Computed values

reaction CH3C(CH2)CHC(CH3)CH2O* → dmpd* + O* on Ru(0001), dmpd: 2,4-dimethylpentadienyl by RPBE//rev-vdW-DF2 (remark: not checked against measurements) => reaction energy with each species adsorbed separately -1.07 eV